Simulation summary

Q: What does DFT-r2SCAN give for the (210) WFeB surface (Pnma)?
A: The r2SCAN energy change on adsorption of H2 without dissociation is -0.60 eV.

Task: estimate the r²SCAN+rVV10 result for vysotskite (palladium monosulfide).
Answer: mass density 6.69 g/cm3, energy above the lowest-energy combination of other phases -128 meV/atom and cohesive energy per atom 4.23 eV/atom
When it is measured, the density is 6.6 g/cm³ (tetragonal, 298.15 K) and the cohesive energy is 724 kJ/mol, or 3.75 eV per atom (heats of formation).

Q: What does r²SCAN+rVV10 give for Ca2Mg3Al (P63/mmc)?
A: The area-averaged γ of the equilibrium crystal shape (ECS) is 0.849 J m⁻², the Wulff area ratio A_{hkl}/A_total for the dominant form is 31 %, the Wulff shape flatness is 1, the elongation of the Wulff shape is 1.06, the particle sphericity from the Wulff construction is 0.97 and the formation energy of a 5 nm nanoparticle is -0.010 eV/atom.

Task: estimate the DFT-r2SCAN result for Zn15OsO16 (P1).
Answer: atomic volume 12.0 Å3/atom

Q: What does DFT-r2SCAN give for AlZr4N3 (P63/mmc)?
A: The shear modulus of elasticity is 123 GPa and the Young's modulus is 303 GPa.

Task: estimate the HSE06, as a correction to r²SCAN+rVV10 result for the (0001) CaZn2N2 surface (P-3m1) (remark: about 0.6 eV less on a face of like energy).
Answer: IP_HSE06 4.23 eV and electron affinity χ of the lowest-energy surface calculated with HSE06 2.15 eV

Task: estimate the DFT-HSE06 result for NaVO2F2 (P21).
Answer: calculated minimum direct band gap 4.44 eV

Task: estimate the DFT-HSE06 result for KCuO2 (potassium cuprate(III)) (Cmcm).
Answer: ΔHf -0.97 eV/atom

Q: What does DFT-r2SCAN give for RbBaAg2Te4 (I4mm)?
A: The calculated band gap is 0.00 eV.

Q: What does DFT-r2SCAN give for the (11-21) surface of YRh3In2 (P-3m1)?
A: The γ_surf is 1.47 J m⁻².

Q: What does HSE06+D3 give for Ag4Hg3Sn2Se9 (P1)?
A: The ΔHf is -0.26 eV/atom.

Task: estimate the DFT-r2SCAN result for Cl_{i} in Hf2GeN (P63/mmc).
Answer: change in cell volume induced by one extra chlorine atom 20.4 Å³ and change in total cell magnetisation on addition of one chlorine atom 0.00 Bohr magnetons

Q: What does r²SCAN+rVV10 give for Ba2PdGa (R3m)?
A: The atomic volume is 38.1 Å3/atom.

Q: What does DFT-r2SCAN give for CuIn2AsS2 (I-4m2)?
A: The ΔHf is -0.53 eV/atom.

Q: What does DFT-r2SCAN give for double perovskite Sr2AlTaO6 (Fm-3m)?
A: The mass density is 6.74 g/cm3, the energy above the lowest-energy combination of other phases is -55 meV/atom and the cohesive energy per atom is 6.59 eV/atom.

Task: estimate the DFT-r2SCAN result for the (11-1) Th2Ni5B4 surface (C2/m) (non-spin-polarized).
Answer: γ_surf 2.00 J m⁻²

Task: estimate the DFT-r2SCAN result for chalcopyrite-type BeSiP2 (non-spin-polarized).
Answer: atomic volume 16.7 Å3/atom

Q: What does DFT-r2SCAN give for BaFeIrAs2 (I-4m2)?
A: The maximum local moment m_max is 2.87 Bohr magnetons, the saturation magnetisation μ_0M_s is 0.00 T, the magnitude of the spin polarisation P at the Fermi energy is 0.00 % and the ferromagnetic stabilization energy relative to the lowest competing magnetic order is -230 meV per magnetic atom.

Task: estimate the r²SCAN with independent particles and HSE06's gap, at 589 nm result for ScInS3 (Cmc21) (gap: HSE06, wavelength: 589, thickness: 500).
Answer: refractive index at 589 nm (for photon energies below the direct gap) 2.59 and Δn at 589 nm (for hν < direct Eg) 0.260

Q: What does DFT-r2SCAN give for BaW2O6 (C2/m)?
A: The mass density is 7.32 g/cm3, the energy above the lowest-energy combination of other phases is 67 meV/atom and the cohesive energy per atom is 6.44 eV/atom.

Q: What does r²SCAN+rVV10 give for ScSb3Te6 (R-3m)?
A: The atomic volume is 32.4 Å3/atom.

Task: estimate the DFT-r2SCAN result for inverse spinel nickel manganite (Imma).
Answer: mass density 5.30 g/cm3, energy above the lowest-energy combination of other phases 14 meV/atom and cohesive energy per atom 5.04 eV/atom

Q: What does DFT-r2SCAN give for GeSi7O16 (P3121)?
A: The ΔHf is -2.86 eV/atom.

Task: estimate the DFT-r2SCAN result for Li2BaTe2 (Pnma).
Answer: mass density 4.58 g/cm3, energy above the lowest-energy combination of other phases 25 meV/atom and cohesive energy per atom 3.49 eV/atom

Q: What does DFT-r2SCAN give for the (111) ScPdAg2 surface (I4/mmm)?
A: The electron work function is 4.06 eV.

Task: estimate the r²SCAN+rVV10 result for the (201) Ta2PtSe7 surface (C2/m).
Answer: electron work function 5.43 eV

Q: What does r²SCAN+rVV10 give for Ge2Te3 (P-31m)?
A: The calculated electronic band gap of an unsupported layer is 0.00 eV.

Task: estimate the r²SCAN+rVV10 result for NaIn(SeO4)2 (C2/m).
Answer: shear modulus of elasticity 26 GPa and Young's modulus 65 GPa

Q: What does r²SCAN+rVV10 give for Ag8Cu8Zn7ZrSn8Se32 (I-4)?
A: The net spin moment is 0.00 Bohr magnetons per atom.

Q: What does DFT-r2SCAN give for Ba3US7 (Imm2)?
A: The shear modulus of elasticity is 21 GPa and the Young's modulus is 55 GPa.

Q: What does DFT-PBEsol give for Fe5Si2B (I4/mcm)?
A: The incompressibility is 214 GPa.

Q: What does vdW-DF-cx give for GeMoO2 (R-3m)?
A: The net spin moment is 0.00 Bohr magnetons per atom.